Calculated properties

GGA-PBEsol run on NbAsP (Cm, #8), -1.5% uniaxial deformation along [010] finished: density of electronic states g(E) within roughly 0.4 eV on either side of the Fermi level = 0.157 states/eV per atom, strain energy = 2.744 meV/atom, σ (uniaxial, tension positive) = -3.271 GPa
BLYP+U run on NiHgF₃ (Pm3̄m, #221), magnetic moments reversed on every other (110) plane finished: density of electronic states g(E) within roughly 0.4 eV on either side of the Fermi level = 0.345 states/eV per atom, largest local magnetic moment (spin contribution) = 1.862 μB
GGA-PBEsol run on B2 AuZn (Pm3̄m, #221), biaxial ε∥ = -2.4%, (001) plane finished: theoretical Eg = 0.00 eV [experiment: unstrained AuZn (CsCl type, Pm-3m): band gap = 0 eV (a metal, no gap)]
GGA-PBEsol run on KCdSb (P4/nmm), -2% biaxial strain in the (001) plane finished: theoretical Eg = 0.00 eV
GGA-PBE run on Ti₄CrFe₂Pt (R3m, #160), in the unit cell of Ti₄CrFe₂Ni finished: theoretical Eg = 0.00 eV
HSE06@PBE run on gamma-Si₃N₄ (Fd3̄m, #227), biaxial ε∥ = -0.8%, (110) plane finished: theoretical lowest direct band-gap energy E_dir = 4.692 eV [experiment: unstrained Si3N4 (γ, spinel, Fd-3m): band gap = 5.05 eV]
LAK run on ZrNbSn2S4Se4 (P3m1) finished: density of electronic states g(E) within roughly 0.4 eV on either side of the Fermi level = 0.236 states/eV per atom
DFT-LDA run on Zr₃Si₃C₄Ge₂ (P3m1, #156) finished: density of electronic states g(E) within roughly 0.4 eV on either side of the Fermi level = 0.320 states/eV per atom
GGA-PBEsol run on FeMn₂CSn (P4/mmm, #123) finished: density of electronic states g(E) within roughly 0.2 eV on either side of the Fermi level = 0.959 states/eV per atom, spin polarisation of the electronic states near the Fermi level = -18.49 %, largest local magnetic moment (spin contribution) = 1.245 μB
GGA-PBE run on Co3NiSi8 (C2/m), -3.6% uniaxial strain along [001] finished: a = 12.78 Å, b = 3.857 Å, lattice parameter c = 6.348 Å, mass density = 4.968 g/cm3, average nearest-neighbor distance = 2.300 Å, distance from nickel to the closest atom in its first coordination shell = 2.332 Å
BLYP run on CuGa2Al3O8 (P1) (remark: doubtful: it includes the strain energy of another functional's geometry) finished: formation energy from the elements = -2.36 eV atom⁻¹
GGA-PBE run on TiVO4 (Pc), +1.5% uniaxial strain along [001] finished: longest center-to-vertex distance in the V coordination polyhedron = 2.049 Å, mean lateral strain ε_lat = -0.523 %
GGA-PBE run on ordered Hf₀.₅Zr₀.₅SnS₄ (C2/m, #12), +0.5% uniaxial deformation along [010] finished: strain energy = 0.099 meV/atom, σ (uniaxial, tension positive) = 0.301 GPa
GGA-PBE run on W₃ReS₈ (Pmm2, #25) (remark: doubtful: it includes the strain energy of another functional's geometry) finished: formation energy from the elements = -0.65 eV atom⁻¹
revPBE run on Li4Au2PbSn (R3m) finished: formation energy from the elements = -0.46 eV atom⁻¹
GFN1-xTB (tight binding) run on B₇N₄P₃ (R3m, #160), biaxial ε∥ = +1.5%, (0001) plane finished: volume = 8.7 Å3/atom